DFT results

r2SCAN+SOC gives a (11-20)-oriented surface of La3P2S (#164) (thickness t = 4.2 Å) a density of states within about 0.2 eV of the Fermi energy of 0.391 states/eV per atom. HSEsol gives a (11-20)-oriented surface of V2AlN (#194) (thickness t = 5.7 Å) a density of states within about 0.2 eV of the Fermi energy of 0.489 states/eV per atom. HSE06 gives a (010)-oriented surface of La3Ga3Ge (#44) (thickness t = 11.1 Å) a density of states within about 0.2 eV of the Fermi energy of 0.550 states/eV per atom. r2SCAN+D3(BJ)+SOC gives a (101)-oriented surface of ScZr2Zn3 (#123) (thickness t = 12.4 Å) a density of states within about 0.2 eV of the Fermi energy of 0.800 states/eV per atom. HSE06 gives the (100) surface of BaGa2Ge2 (I4/mmm) (17.8 Å film) a density of states within about 0.2 eV of the Fermi energy of 0.310 states/eV per atom. BEEF-vdW gives a (101) surface slab of ZrTiAg (thickness: approx. 10 Å) a density of states within about 0.2 eV of the Fermi energy of 1.290 states/eV per atom. N12 predicts that a (110)-oriented surface of CuAu5Sn4 (#79) (thickness t = 11.8 Å) has a density of states within about 0.2 eV of the Fermi energy of 0.348 states/eV per atom. N12 predicts that a (11-20)-oriented surface of MnFe (#187) (thickness t = 6.1 Å) (remark: doubtful) has a density of states within about 0.2 eV of the Fermi energy of 1.402 states/eV per atom, a spin polarization near the Fermi level of 4.44 % and a largest atomic spin magnetic moment of 2.708 μB. r2SCAN+SOC gives the (110) surface of WIr2Al (P4/mmm) (8.0 Å film) a density of states within about 0.2 eV of the Fermi energy of 0.587 states/eV per atom. r2SCAN+SOC predicts that a (100)-oriented surface of SrScAs (#139) (thickness t = 6.6 Å) has a density of states within about 0.2 eV of the Fermi energy of 0.878 states/eV per atom. PBEsol predicts that a (100)-oriented surface of RhAgTe4 (#10) (thickness t = 20.5 Å) has a density of states within about 0.2 eV of the Fermi energy of 0.370 states/eV per atom. optB88-vdW gives a (100)-oriented surface of YPd2Ge2 (#139) (thickness t = 8.4 Å) a density of states within about 0.2 eV of the Fermi energy of 0.605 states/eV per atom. r2SCAN gives a (110)-oriented surface of L21 VNi2Al (thickness t = 6.1 Å) a density of states within about 0.2 eV of the Fermi energy of 1.067 states/eV per atom. HISS gives a (110) surface slab of BaSrIn (thickness ≈ 14 Å, La substituted for the outermost Ba) a density of states within about 0.2 eV of the Fermi energy of 1.021 states/eV per atom. HSE06 predicts that the (100) surface of SnTe3 (P4/nmm) (4.4 Å film) (remark: doubtful) has a density of states within about 0.2 eV of the Fermi energy of 0.223 states/eV per atom. HSE06 predicts that the (0001) surface of Ca4Pd2Au (R-3m) (8.1 Å film) has a density of states within about 0.2 eV of the Fermi energy of 0.571 states/eV per atom.